First-principles data

crystal & symmetry & method & constant-volume specific heat capacity at 298 K [J/g·K] \\
\hline
MgRh₂SnO₆ & R3 & r2SCAN & 0.409 \\
Ho₂O₂Se & P3̄m1 & r2SCAN & 0.244 \\
MgSi(BO₃)₂ & R3̄ & r2SCAN & 0.810 \\
ZnFeF₄ & Cmmm & r2SCAN+U & 0.656 \\